Task: estimate the r2SCAN result for HI2K (#194).
Answer: hole conductivity effective mass (directional harmonic mean) 1.039 m0 and highest phonon frequency at q = 0 for the cell used in the calculation 1286 cm-1

Task: estimate the r2SCAN result for MoAlO4 (Cmmm).
Answer: D_calc 5.251 g/cm3, average nearest-neighbor distance 1.895 Å, unit-cell parameter a 6.324 Å, lattice constant b 6.609 Å, unit-cell parameter c 2.829 Å and average Mo-site bond length (6 nearest neighbors) 1.966 Å

Q: What does r2SCAN give for MgS5Sr4 (#139)?
A: The electron effective mass is 0.46 m0.

Task: estimate the PBEsol result for TiPtCuIn (F-43m) (on the lattice of TiNiCuIn).
Answer: lowest zone-center optical phonon frequency (negative if imaginary) 130.9 cm-1

Task: estimate the SevenNet-0 (machine-learned potential) result for Ge2Ni2PdTa (#99).
Answer: C44 2.72 GPa, Poisson's ratio νH in the Hill approximation 0.462, longitudinal sound speed in the polycrystalline material 4.367 km/s, transverse sound velocity vt of the polycrystalline aggregate 1.158 km/s and Debye temperature (elastic) 162.3 K

Task: estimate the HISS result for Cu4RhZn (#216) (remark: without LO-TO splitting).
Answer: highest-frequency Γ mode without LO–TO splitting 377 cm-1

Q: What does PBEsol give for In3Al2Sb2As3 (R3m) (-1% uniaxial strain along [1-100])?
A: The atomic volume is 28.4 Å³/atom.

Task: estimate the MACE-MPA-0 (machine-learned potential) result for AuPtTiZn (#119) (remark: doubtful: it relaxed to a cell whose proportions differ from the given one's by over 8%; without LO-TO splitting).
Answer: highest-frequency Γ mode without LO–TO splitting 196 cm-1